Zn2Si (Fm-3m, No. 225) by DFT-PBEsol => DOS within ~0.2 eV of EF 0.220 states/eV per atom, avg. Fermi velocity vF 10.06 10⁵ m/s, G_VRH 24.33 GPa, E_Hill 66.49 GPa, C11 105.7 GPa, C12 71.58 GPa
Cu6Zn2N (Fm-3m, No. 225) by DFT-PBEsol => DOS within ~0.2 eV of EF 0.375 states/eV per atom, G_VRH 40.96 GPa, E_Hill 112.9 GPa, C11 198.8 GPa, C12 131.0 GPa, C44 46.45 GPa
GeSiC (Imm2), -3% uniaxial strain along [100] by DFT-PBEsol => DOS within ~0.2 eV of EF 0.197 states/eV per atom, ΔE vs. the undeformed cell 2.245 meV atom⁻¹, uniaxial tensile stress (negative in compression) -2.686 GPa
NbW (Cmme, No. 67) by DFT (LDA) => DOS within ~0.2 eV of EF 0.601 states/eV per atom, avg. Fermi velocity vF 6.552 10⁵ m/s